First-principles data

| Compound | Symmetry | Case | Method | E_f [eV] |
|---|---|---|---|---|
| Ga3 Zr5 | P63/mcm | neutral Zr vacancy (V_{Zr}), Wyckoff 4d, x = 1/3, y = 2/3, z = 0, zirconium-rich growth | r²SCAN | 3.0 |
| BaS6 | Pbca | neutral S vacancy, site 8c at 0.17 0.2 0.96, S-rich | r2SCAN+rVV10 | 0.2 |
| O11 Se3 V2 | P21/c | neutral O vacancy (Vac_{O}), 4e (0.45, 0.17, 0.07), O-rich environment | r²SCAN | 2.1 |
| tetragonal CuRh2O4 | - | neutral Cu vacancy (V_{Cu}), μ_Cu at the Cu-rich limit | r²SCAN | 1.5 |
| Ba2 Cu3 F14 Sr1 | C2/c | neutral Cu vacancy (V_{Cu}), 4a position, fractional coordinates 0, 0, 0, copper-rich environment | r²SCAN | 5.1 |
| S1 Se1 W1 | P-3m1 | neutral Se vacancy (V_{Se}), Wyckoff 2d, x = 1/3, y = 2/3, z = 0.44, selenium-rich growth | r2SCAN+rVV10 | 2.7 |
| Sr2MnO4 | I4/mmm | neutral Sr vacancy, Sr-rich | r2SCAN+U | 9.5 |
| Zn2TeSe | I-42d | neutral Zn vacancy, Zn-rich | r2SCAN+rVV10 | 2.9 |
| Rb2Se2O7 | C2/c | neutral Se vacancy, Se-rich | r²SCAN | 4.6 |
| CaPtSi3 | I4mm | neutral Si vacancy, site 4b at 0 0.5 0.24, Si-rich | r²SCAN | 1.1 |
| zircon-type GdVO4 | - | neutral Gd vacancy (Vac_{Gd}), μ_Gd at the Gd-rich limit | r²SCAN | 15.8 |
| In2Ge2O7 | Fd-3m | neutral O vacancy, site 48f at 0.42 0.12 0.12, O-rich | r²SCAN | 4.6 |
| LiNbO3-type ZnSnO3 | R3c | neutral O vacancy (V_{O}), μ_O at the O-rich limit | r²SCAN | 4.3 |
| kyanite (Al2SiO5) | - | neutral O vacancy (V_{O}), O-rich chemical potentials, position 2i, (x, y, z) = (0.03, 0.29, 0.05) | r²SCAN | 6.4 |
| C8H12O4 | P-1 | neutral O vacancy (V_{O}), O-rich chemical potentials, position 2i, (x, y, z) = (0.49, 0.78, 0.25) | r2SCAN+rVV10 | 2.1 |
| GaAl3Sb4 | P-43m | neutral Ga vacancy, Ga-rich | r2SCAN+rVV10 | 2.9 |
| Sn4As3 | R-3m | neutral As vacancy, site 3a at 0 0 0, As-rich | r2SCAN+rVV10 | 1.3 |
| B1 Ba3 O3 Sb1 | P63/mmc | neutral Ba vacancy (V_{Ba}), Wyckoff 4f, x = 1/3, y = 2/3, z = 0.61, barium-rich growth | r2SCAN+rVV10 | 4.8 |
| Sc3MnAl3Si2 | P-62m | neutral Sc vacancy, Sc-rich | r²SCAN | 3.3 |
| Ba3BiP | Pnma | neutral P vacancy, P-rich | r2SCAN+rVV10 | 3.2 |
| Ge2 Pt1 | Pnnm | neutral Ge vacancy (V_{Ge}), μ_Ge at the Ge-rich limit | r²SCAN | 1.6 |
| Ba2 C2 F3 O6 Y1 | Pbcn | neutral Ba vacancy (V_{Ba}), μ_Ba at the Ba-rich limit | r²SCAN | 11.4 |
| Ge2 Th1 | Cmcm | neutral Ge vacancy (V_{Ge}), 4c position, (x, y, z) = (0, 0.75, 0.25), germanium-rich environment | r²SCAN | 1.3 |
| Cr1 Rh3 | Pm-3m | neutral Rh vacancy (V_{Rh}), μ_Rh at the Rh-rich limit | r²SCAN | 2.1 |
| Cu1 In1 S1 Se1 | I212121 | neutral Se vacancy (V_{Se}), μ_Se at the Se-rich limit | r²SCAN | 2.1 |
| As2 Rh1 | P21/c | neutral Rh vacancy (V_{Rh}), μ_Rh at the Rh-rich limit | r²SCAN | 4.4 |
| CuPt-ordered Ga2AsP | R3m | neutral P vacancy, P-rich | r²SCAN | 4.0 |
| O16 Ru7 Ti1 | Immm | neutral Ti vacancy (V_{Ti}), μ_Ti at the Ti-rich limit | r²SCAN | 9.2 |
| CrB-type MnB | - | neutral Mn vacancy (V_{Mn}), μ_Mn at the Mn-rich limit | r²SCAN | 2.9 |
| C1 Co2 | Pnnm | neutral Co vacancy (V_{Co}), μ_Co at the Co-rich limit | r²SCAN | 1.2 |
| O4 Sc1 Ta1 | Pnc2 | neutral Sc vacancy (V_{Sc}), μ_Sc at the Sc-rich limit | r²SCAN | 13.7 |
| In3 Se4 | R-3m | neutral Se vacancy (V_{Se}), 6c position, (x, y, z) = (0, 0, 0.13), selenium-rich environment | r2SCAN+rVV10 | 2.2 |